Simulation summary

At the DFT (PBEsol) level, PtAu(10-10) (R-3m) (4.1 Å film) shows a surface energy γ of 1.63 J m-2.

At the DFT (PBEsol) level, ordered Mg<sub>0.5</sub>Zn<sub>0.5</sub>O(11-20) (R3m) (9.7 Å film) shows a surface energy γ of 1.24 J m-2.

At the DFT (PBEsol) level, the (100) surface of GeSiN2O (P21) (19.2 Å film) shows a surface energy γ of 1.72 J m-2.

According to PET-OMat-S (machine-learned potential), monoclinic zirconia(001) (10.4 Å film) has a surface energy γ of 1.23 J m-2. When ZrO2 (monoclinic, P21/c) is measured, the mean surface energy is 3.4 J/m² (surface enthalpy, anhydrous surface, averaged over facets, calorimetry on nanoparticles).

According to MACE-MPA-0 (machine-learned potential), TiTaCoAl<sub>3</sub>(010) (Amm2) (7.5 Å film) has a surface energy γ of 1.78 J m-2.

According to DFT (r2SCAN), the (11-20) surface of PtSeTe (P3m1) (7.8 Å film) (remark: doubtful: it includes the strain energy of another functional's geometry) has a surface energy γ of 0.90 J m-2.

According to SCAN, BeCd<sub>2</sub>SSe<sub>2</sub>(010) (Imm2) (18.4 Å film) (remark: doubtful: it includes the strain energy of another functional's geometry) has a surface energy γ of 0.43 J m-2.

According to PET-OMat-S (machine-learned potential), PtAu<sub>5</sub>(100) (C2/m) (21.2 Å film) has a surface energy γ of 0.76 J m-2.

According to DFT (r2SCAN), the (001) surface of nickel monosilicide (NiSi) (Pmmn) (4.7 Å film) (remark: doubtful: it includes the strain energy of another functional's geometry) has a surface energy γ of 1.80 J m-2.

At the PET-OMat-S (machine-learned potential) level, BiSbSe<sub>3</sub>(100) (Pnma) (11.6 Å film) shows a surface energy γ of 0.03 J m-2.

According to MEAM (force field), the (001) surface of CoCu (P2/m) (6.1 Å film) has a surface energy γ of 1.41 J m-2.

According to DFT (LDA), PtPdGeSi(100) (Pmn2<sub>1</sub>) (5.4 Å film) (remark: doubtful: it includes the strain energy of another functional's geometry) has a surface energy γ of 1.60 J m-2.

At the DFT (PBEsol) level, the (11-20) surface of cesium oxide (Cs<sub>2</sub>O) (R-3m) (10.6 Å film) (remark: doubtful: it includes the strain energy of another functional's geometry) shows a surface energy γ of 0.19 J m-2.

At the DFT (PBE) level, In<sub>2</sub>AlSb<sub>3</sub>(100) (I-4m2) (4.6 Å film) shows a surface energy γ of 0.34 J m-2.

At the MACE-MPA-0 (machine-learned potential) level, TiGeO<sub>4</sub>(010) (Cmmm) (12.9 Å film) shows a surface energy γ of 0.71 J m-2.

At the DFT (PBE) level, the (100) surface of HfO2 (P42/nmc) (7.1 Å film) (remark: doubtful: it includes the strain energy of another functional's geometry) shows a surface energy γ of 0.94 J m-2.

According to DFT (LDA), TiNbO<sub>4</sub>(010) (Cmmm) (6.7 Å film) has a surface energy γ of 0.84 J m-2.

According to DFT (LDA), rhombohedral germanium selenide(11-20) (9.8 Å film) (remark: doubtful: it includes the strain energy of another functional's geometry) has a surface energy γ of 0.53 J m-2.

At the EAM (force field) level, TiCu(11-20) (P-6m2) (5.4 Å film) shows a surface energy γ of 1.67 J m-2.

According to optB88-vdW, the (110) surface of B2 FeRh (Pm-3m) (10.6 Å film) (remark: doubtful: it includes the strain energy of another functional's geometry) has a surface energy γ of 2.21 J m-2.

At the PET-MAD-S 1.6 (machine-learned potential) level, ordered W<sub>0.5</sub>Mo<sub>0.5</sub>(010) (Cmmm) (6.7 Å film) shows a surface energy γ of 3.26 J m-2.

According to MACE-MPA-0+D3(BJ) (machine-learned potential), InScO<sub>3</sub>(100) (C2/m) (11.5 Å film) has a surface energy γ of 1.20 J m-2.

At the BLYP level, zinc-blende gallium nitride(110) (9.6 Å film) shows a surface energy γ of 1.51 J m-2.

According to DFT (PBEsol), B<sub>3</sub>AlN<sub>4</sub>(11-20) (P3m1) (4.0 Å film) has a surface energy γ of 1.71 J m-2.

At the PET-OMAD-S (machine-learned potential) level, the (110) surface of gallium arsenide (GaAs) (10.2 Å film) shows a surface energy γ of 0.64 J m-2. As measured, it has a surface energy of 0.86 J/m² (zinc-blende, (110) face).

According to DFT (r2SCAN), hcp rhenium(10-10) (P6<sub>3</sub>/mmc) (11.9 Å film) (remark: doubtful: it includes the strain energy of another functional's geometry) has a surface energy γ of 3.05 J m-2.

According to DFT (LDA), the (110) surface of zinc-blende GaSb (F-43m) (6.4 Å film) has a surface energy γ of 0.68 J m-2.

According to MEAM (force field), CoNi<sub>2</sub>(100) (C2/m) (12.0 Å film) has a surface energy γ of 1.70 J m-2.

At the DFT (PBEsol) level, the (100) surface of PdSn (Pnma) (6.1 Å film) shows a surface energy γ of 1.27 J m-2.

At the PBE+U level, α-vanadium pentoxide(010) (Pmmn) (5.8 Å film) (remark: doubtful: it includes the strain energy of another functional's geometry) shows a surface energy γ of 0.62 J m-2.

At the rev-vdW-DF2 level, the (100) surface of In3Al2As2Sb3 (Imm2) (4.4 Å film) (remark: doubtful: it includes the strain energy of another functional's geometry) shows a surface energy γ of 0.49 J m-2.

At the DFT (PBEsol) level, ordered Sc<sub>0.5</sub>In<sub>0.5</sub>N(001) (I4<sub>1</sub>/amd) (6.8 Å film) shows a surface energy γ of 1.11 J m-2.